{"formula": "α-cristobalite SiO2(101) surface with 4.9 single silanol groups per nm²", "case": "band of the O-H stretch of OH bonded to Si (one mode per cell) at the reacting site after the step O-H* + HfCp2Cl2 → O-Hf(C5H5)2Cl* + HCl, 1.6 nm² cell", "xc": "r2SCAN+rVV10", "remark": "such values missed their lab check in r2SCAN+rVV10; the product may have lower forms", "harmonic normal-mode frequency [cm-1]": 3811, "anharmonic frequency (Morse estimate) [cm-1]": 3626, "ν̃_harm with H replaced by ²H [cm-1]": 2775}